First-principles data

ordered BaSe0.25S0.25Te0.5 (space group Pmm2) was studied in HSE06 hybrid DFT, where its volume equals 39.1 Å³ per atom.

Y5B (space group R-3m) was studied in DFT (PBEsol), where its energy of formation equals 0.05 eV per atom.

Within DFT-LDA, ordered Hf1.5Zr1.5Pt2Ni (space group Pm) (1 + 1 superlattice) (remark: doubtful: it includes the strain energy of another functional's geometry) is found to have an energy of formation of -0.89 eV per atom.

Cu2AlB2 (space group Cmmm) was studied in PET-OMat-S (machine-learned potential), where its energy of formation equals 0.18 eV per atom.

CaCoAuSiGe (space group Imm2) (1 + 1 superlattice) was studied in HSE06 hybrid DFT (remark: doubtful), where its energy of formation equals -0.47 eV per atom.

Within MVS, SrNiCuAu (space group Pm) (1 + 1 superlattice) (remark: doubtful: the average over energy may be far from the value at the Fermi level itself, and can even change the other way) is found to have a density of states within about 0.4 eV of the Fermi level of 0.531 states/eV per atom.

Within DFT-LDA, a 2D form of Mn2Ga2Se5 (two layers, parallel, Se over a deeper Se) (remark: doubtful) is found to have a spin polarisation near the Fermi level of -5.05 %.

CrHfN2 (space group I4_1/amd) was studied in PBEsol+DMFT, where its theoretical band gap equals 0.00 eV.

Within r2SCAN meta-GGA, ScTiCuAl3 (space group P3m1) (1 + 1 superlattice) is found to have a density of 3.991 g/cm³, a mean distance to the nearest neighbour of 2.616 Å, a lattice constant a of 4.307 Å, a lattice constant c of 6.145 Å, a mean distance from Sc to its 14 nearest neighbours of 3.004 Å and a mean distance from Ti to its 14 nearest neighbours of 2.892 Å.

Ti2CrCo (space group P4/mmm) was studied in RPA@PBEsol (remark: doubtful: it includes the strain energy of another functional's geometry), where its energy of formation equals -0.17 eV per atom.

TaNbPd6 (space group Pmm2) (1 + 1 superlattice) was studied in HSE06 hybrid DFT, where its density of states within about 0.4 eV of the Fermi level equals 0.398 states/eV per atom.

Ir3Sn (space group Pm-3m) was studied in PET-OMAD-S (machine-learned potential), where its Poisson's ratio (Hill average) equals 0.329, its longitudinal speed of sound in a polycrystal equals 4.772 km/s, its transverse speed of sound in a polycrystal equals 2.410 km/s and its elastic Debye temperature equals 324.6 K.

Within EAM (force field), TiCoNiAl2 (space group Pc) (2 + 2 superlattice) (remark: doubtful: it relaxed to a cell whose proportions differ from the given one's by over 8%) is found to have a bulk modulus of 96 GPa.

Within PBEsol+DMFT, Ti3Ag (space group Pm-3n) is found to have a largest lasting moment of a d shell in the paramagnet of 0.281 μB, a largest instantaneous moment of a d shell of 1.689 μB and a mass enhancement of the quasiparticles of 1.277.

titanium tin carbide MAX phase (space group P6_3/mmc) was studied in DFT (PBEsol), where its density of states within about 0.4 eV of the Fermi level equals 0.482 states/eV per atom.

SnGeO4 (space group I-4m2) was studied in SCAN+rVV10, where its mean electron mass equals 0.25 electron masses.